First-principles data

compound, symmetry, system, theory, remark, surface energy γ [J/m2], lab value
BaNiSn, P213, "(110) surface, 9.7 Å film", r2SCAN meta-GGA, -, 0.75, -
AlMn5Nb4(110) surface, P4/mmm, 8.6-Å-thick slab, r2SCAN meta-GGA, doubtful: it includes the strain energy of another functional's geometry, 2.06, -
Pb3SnS4, R-3m, "(10-10) surface, 6.0 Å film", WC, doubtful: it includes the strain energy of another functional's geometry, 0.44, -
Ge6SiC(11-20) surface, R3m, 9.5-Å-thick slab, r²SCAN+SOC, doubtful: it includes the strain energy of another functional's geometry, 0.87, -
Cu4Au(110) surface, I4/m, 4.1-Å-thick slab, r²SCAN+SOC, doubtful: it includes the strain energy of another functional's geometry, 1.71, Cu0.8Au0.2 (alloy): mean surface energy 1.16 J/m² (1123 K)
Be2ZnSe3, Cc, "(010) surface, 11.3 Å film", PET-OMAD-S (machine-learned potential), -, 0.50, -
FrK2NbO4, I-42m, "(100) surface, 13.0 Å film", DFT (PBEsol), -, 0.33, -
W2RuPt, I4/mmm, "(100) surface, 5.8 Å film", HSE06 hybrid DFT, doubtful: it includes the strain energy of another functional's geometry, 3.69, -
InHfSc2(110) surface, P4/mmm, 6.9-Å-thick slab, HSE03+SOC, doubtful: it includes the strain energy of another functional's geometry, 1.31, -
Au5Ta(110) surface, P4/mmm, 6.2-Å-thick slab, r²SCAN+SOC, doubtful: it includes the strain energy of another functional's geometry, 1.41, -
Zn2BaSi2(100) surface, I4/mmm, 6.7-Å-thick slab, HSE06 hybrid DFT, doubtful: it includes the strain energy of another functional's geometry, 0.87, -
Y8Ca(110) surface, I4/mmm, 15.0-Å-thick slab, r²SCAN+SOC, doubtful: it includes the strain energy of another functional's geometry, 1.08, -
PtCo2(100) surface, C2/m, 3.9-Å-thick slab, r2SCAN meta-GGA, -, 2.26, -
CuYSe2(11-20) surface, P3m1, 8.1-Å-thick slab, PET-OMat-S (machine-learned potential), -, 0.52, -
ZrInSn, Cmcm, "(001) surface, 10.4 Å film", HSEsol, doubtful: it includes the strain energy of another functional's geometry, 1.34, -
Al4Ag5(110) surface, I4/mmm, 12.3-Å-thick slab, HISS, doubtful: it includes the strain energy of another functional's geometry, 0.94, -
Bi2LaSb2(001) surface, Cmcm, 9.5-Å-thick slab, HSE06 hybrid DFT, doubtful: it includes the strain energy of another functional's geometry, 0.28, -
Sc3Ga, Pm-3m, "(311) surface, 7.8 Å film", HSE12s, doubtful: it includes the strain energy of another functional's geometry, 1.32, -
Cd6SSe4Te(100) surface, C2, 6.5-Å-thick slab, DFT-LDA, doubtful: it includes the strain energy of another functional's geometry, 0.44, -
Ca3Al2O6, I4/mmm, "(101) surface, 7.2 Å film", r2SCAN meta-GGA, -, 1.07, -
HfTi3Cu2, P4mm, "(110) surface, 4.2 Å film", DFT (PBEsol), -, 2.07, -
Pd2Nb(110) surface, I4/mmm, 7.1-Å-thick slab, r²SCAN+rVV10, -, 2.14, -
HfO2, Pca21, "(110) surface, 3.6 Å film", PET-OMAD-S+D3(BJ) (machine-learned potential), -, 1.64, -
Al3Ag(100) surface, P4/nmm, 7.2-Å-thick slab, PET-MAD-S 1.6 (machine-learned potential), -, 1.11, -